Computed values

[DFT-LDA] GeO in Cmce, orthorhombic: conduction-band effective mass = 0.31 m_0
[GGA-PBEsol] SrLaPSe in R3m, rhombohedral: conduction-band effective mass = 0.35 m_0
[GLLB-SC] KTlI2 in R-3m: conduction-band effective mass = 0.49 m_0
[DFT-LDA] C₂HCl₅ in Pnma, orthorhombic, +1.6% uniaxial strain parallel to [001]: conduction-band effective mass = 2.05 m_0
[PBEsol+U] PbHfO₃ in Amm2, orthorhombic: conduction-band effective mass = 0.33 m_0
[HSEsol] Be₃Zn₃SeTe₅ in P3m1, trigonal: conduction-band effective mass = 0.21 m_0
[r2SCAN meta-GGA] MgGeO₃ in R3, rhombohedral, R3 atomic arrangement with 88% mixed pairs: conduction-band effective mass = 0.34 m_0
[HSE06+D3(BJ)] C5H8NO3PS in P21/c, at 3 GPa (remark: doubtful): conduction-band effective mass = 5.66 m_0